First-principles data

formula  symmetry  system  theory  remark  result  experimental value
Hg<sub>4</sub>SeTe<sub>3</sub>  Pmn2<sub>1</sub>, orthorhombic  Cl at the Se position, 1 of 4 replaced  DFT-LDA  doubtful: it includes the strain energy of another functional's geometry  substitution energy -0.2 eV  -
PdRbF<sub>6</sub>  R-3m, rhombohedral  -  r²SCAN  -  density of states within about 0.2 eV of the Fermi level 1.335 states/eV per atom  -
SnNb  Cmcm, orthorhombic  (010) slab, thickness t = 10.2 Å  MS-B86bl  doubtful: it includes the strain energy of another functional's geometry  surface energy 1.2 J/m²  -
Cu<sub>2</sub>AuMg  I4/mmm, tetragonal  (100) slab, thickness t = 5.8 Å  r2SCAN+SOC  -  density of states within about 0.2 eV of the Fermi level 0.331 states/eV per atom  -
Co<sub>7</sub>Ti<sub>4</sub>Ge<sub>6</sub>  Im-3m, cubic  Si at the Ge position, 1 of 12 replaced  r2SCAN+rVV10  doubtful: it includes the strain energy of another functional's geometry  substitution energy -0.6 eV  -
Pt3Ti2NiAl9  R3  -  GGA-PBEsol  -  volume 16 Å³ per atom  -
BiCoLa<sub>2</sub>Ca  P2/m, monoclinic  Ce at the La position, 1 of 12 replaced  r²SCAN  -  lattice constant a 5.141 Å; lattice constant b 5.066 Å; lattice constant c 5.612 Å; mean distance from the doped site to its 2 nearest neighbours 2.136 Å; change in volume per atom 0.214 %  -
Ti<sub>6</sub>O  C2/m, monoclinic  Pb at the Ti position, 1 of 24 replaced  r2SCAN+rVV10  -  density of states within about 0.4 eV of the Fermi level 0.864 states/eV per atom  -
β-tungsten diphosphide  -  C at the P position (5-fold site), 12.5% C doping  DFT-LDA  -  density of states within about 0.4 eV of the Fermi level 0.253 states/eV per atom  -
BaMo6Te6  P-6  neutral Mo vacancy (site 1 of 2), 26-atom cell  r²SCAN  -  mean outward shift of the defect site's first shell of neighbours -0.039 Å; largest shift of a host atom 0.101 Å  -
CuPd<sub>2</sub>Sc  I4/mmm, tetragonal  (100) slab, thickness t = 4.0 Å  GGA-PBEsol  -  surface energy 1.8 J/m²  -
Au<sub>5</sub>Ni<sub>13</sub>Li<sub>2</sub>  P1, triclinic  dopants close together  HSE  doubtful: it includes the strain energy of another functional's geometry  interaction energy of the pair (negative for attraction) 2.284 eV  -
HfGe2BiO8  I-4m2  (100) surface, 3.4 Å film  GGA-PBEsol  -  density of states within about 0.2 eV of the Fermi level 0.152 states/eV per atom  -
ilmenite-type MgGeO3  R-3  -  RPA@r2SCAN  -  energy of formation -2.4 eV per atom  MgGeO3 (phase not stated): formation enthalpy -1208.3 kJ/mol (298 K)
IrLiCs<sub>2</sub>Br<sub>6</sub>  P-3m1, trigonal  -  HISS  -  calculated smallest direct gap 3.985 eV  -
BeZn2SeTe2  P3m1  (11-20) surface, 6.1 Å film  r²SCAN  -  calculated band gap 2.1 eV  -